Mn<sub>3</sub>ZnC in Pm-3m, cubic, cadmium replacing zinc (Cd<sub>Zn</sub>), 1-in-7 replacement
functional: BEEF-vdW
remark: doubtful: it includes the strain energy of another functional's geometry
ΔE<sub>sub</sub>: 0.62 eV

A15 Mo3Al in Pm-3n, Pb substituting for Al, 1 in 8
functional: r²SCAN-L
remark: doubtful: it includes the strain energy of another functional's geometry
ΔE<sub>sub</sub>: 2.81 eV

InAlPSb in R3m, rhombohedral, germanium replacing indium (Ge<sub>In</sub>) (next to 4 Sb), 1-in-8 replacement
functional: r²SCAN+D3(BJ)
ΔE<sub>sub</sub>: 0.79 eV

CsClF2 in R-3m, I substituting for Cl, 1 in 8
functional: mBEEF
remark: doubtful: it includes the strain energy of another functional's geometry
ΔE<sub>sub</sub>: -1.01 eV

ScCu5 in P6/mmm, Zn substituting for Cu (6-fold site), 1 in 30
functional: r²SCAN+rVV10
ΔE<sub>sub</sub>: -0.20 eV

Ga<sub>2</sub>B<sub>2</sub>P<sub>3</sub>Sb in P1, triclinic, silicon replacing phosphorus (Si<sub>P</sub>) (site 2 of 6), 1-in-12 replacement
functional: DFT-PBEsol
remark: doubtful
ΔE<sub>sub</sub>: 0.90 eV

PbSn<sub>2</sub>ZnS<sub>4</sub> in P1, triclinic, aluminum replacing zinc (Al<sub>Zn</sub>), 1-in-4 replacement
functional: DFT (r2SCAN)
ΔE<sub>sub</sub>: -0.15 eV

Sn<sub>2</sub>GeS<sub>2</sub>Se<sub>4</sub> in P3m1, trigonal, gallium replacing tin (Ga<sub>Sn</sub>) (next to 3 S and 3 Se), 1-in-8 replacement
functional: DFT (LDA)
ΔE<sub>sub</sub>: 0.41 eV

Zr<sub>2</sub>Pt<sub>9</sub>Sn in P4/mmm, tetragonal, copper replacing platinum (Cu<sub>Pt</sub>) (site 2 of 4), 1-in-18 replacement
functional: DFT-PBEsol
ΔE<sub>sub</sub>: 1.11 eV

VTe<sub>2</sub> in P-3m1, trigonal, zirconium replacing vanadium (Zr<sub>V</sub>), 1-in-9 replacement
functional: BEEF-vdW
remark: doubtful: it includes the strain energy of another functional's geometry
ΔE<sub>sub</sub>: -1.58 eV

Zn2SeTe in P3m1, Ga substituting for Zn (next to 1 Se and 3 Te), 1 in 18
functional: DFT-PBEsol
remark: doubtful
ΔE<sub>sub</sub>: 0.99 eV

Rb<sub>4</sub>Au<sub>2</sub>SbBi in Amm2, orthorhombic, cadmium replacing gold (Cd<sub>Au</sub>), 1-in-8 replacement
functional: DFT (r2SCAN)
remark: doubtful
ΔE<sub>sub</sub>: 1.04 eV

paratellurite (TeO<sub>2</sub>), yttrium replacing tellurium (Y<sub>Te</sub>), 1-in-8 replacement
functional: DFT-PBEsol
ΔE<sub>sub</sub>: -5.63 eV

NbPd<sub>5</sub>Al in P4/mmm, tetragonal, copper replacing palladium (Cu<sub>Pd</sub>) (11-fold site), 1-in-20 replacement
functional: hybrid DFT (HSE06)
ΔE<sub>sub</sub>: 1.63 eV

RhPd<sub>2</sub> in I4/mmm, tetragonal, hafnium replacing rhodium (Hf<sub>Rh</sub>), 1-in-9 replacement
functional: SevenNet-0 (machine-learned potential)
ΔE<sub>sub</sub>: -4.15 eV

Pd<sub>5</sub>InGe in P4/mmm, tetragonal, gold replacing palladium (Au<sub>Pd</sub>) (12-fold site), 1-in-20 replacement
functional: rev-vdW-DF2
remark: doubtful: it includes the strain energy of another functional's geometry
ΔE<sub>sub</sub>: 0.06 eV